Co$_2$SnAs(010) slab [P2$_1$/c, #14] by RPBE => E$_{ads}$(H) from RPBE -0.32 eV
Zr$_3$N(11$\bar{2}$3) slab [R$\bar{3}$c, #167], slab: large by RPBE => E$_{ads}$(H) from RPBE -1.26 eV, RPBE adsorption energy of OH -2.606 eV, RPBE ΔΔE_ads (H − OH) 1.35 eV
Pd$_{15}$P$_2$ [R$\bar{3}$, #148] by RPBE => E$_{ads}$(H) from RPBE -0.405 eV, RPBE adsorption energy of CO -1.56 eV, RPBE ΔΔE_ads (H − CO) 1.15 eV
Sc$_4$HfN$_4$(001) slab [I4/m, #87], slab: large by RPBE => E$_{ads}$(H) from RPBE -0.51 eV
VCu$_2$(001) slab [I4/mmm, #139] by RPBE => E$_{ads}$(H) from RPBE -0.03 eV, E$_{ads}$(S) from RPBE -1.67 eV, difference in energy of adsorption (H minus S) at the GGA-RPBE level 1.64 eV
FePd2 [I4/mmm], (001) surface by RPBE => E$_{ads}$(H) from RPBE -0.06 eV, E$_{ads}$(S) from RPBE -1.048 eV, difference in energy of adsorption (H minus S) at the GGA-RPBE level 0.99 eV
YCoGe(101) slab [Pnma, #62] by RPBE => E$_{ads}$(H) from RPBE -0.87 eV, RPBE adsorption energy of OH -1.67 eV, RPBE ΔΔE_ads (H − OH) 0.80 eV
CoPd7 [I4/mmm], (114) surface by RPBE => E$_{ads}$(H) from RPBE -0.40 eV, RPBE adsorption energy of OH 0.46 eV, RPBE ΔΔE_ads (H − OH) -0.86 eV
Sr$_3$Ni$_2$Ga$_3$(010) slab [Cmcm, #63] by RPBE => E$_{ads}$(H) from RPBE -0.35 eV, RPBE adsorption energy of OH -1.61 eV, RPBE ΔΔE_ads (H − OH) 1.25 eV
Ti$_4$SiN$_2$(10$\bar{1}$1) slab [P6$_3$/mmc, #194], slab: large by RPBE => E$_{ads}$(H) from RPBE -1.06 eV
Pr5Si3 [I4/mcm], (001) surface by RPBE => E$_{ads}$(H) from RPBE -0.71 eV
Pd$_8$Si$_2$P(201) slab [C2/m, #12] by RPBE => E$_{ads}$(H) from RPBE 0.00 eV, RPBE adsorption energy of OH 0.16 eV, RPBE ΔΔE_ads (H − OH) -0.17 eV